First-principles data

PBEsol run on Ta2Si [I4/mcm, No. 140] finished: resistivity times mean free path, ρλ (along c) = 15.86 10⁻¹⁶ Ω m²
PBE run on Hf2TiC2N [P3m1, No. 156], using the Hf2ZrC2N cell parameters finished: resistivity times mean free path, ρλ (along c) = 24.64 10⁻¹⁶ Ω m²
PBE run on Pd2In3 [P-3m1, No. 164], using the Ni2In3 cell parameters finished: resistivity times mean free path, ρλ (along c) = 18.00 10⁻¹⁶ Ω m²
PBEsol run on LaRhGe3 [I4mm, No. 107] finished: resistivity times mean free path, ρλ (along c) = 18.81 10⁻¹⁶ Ω m²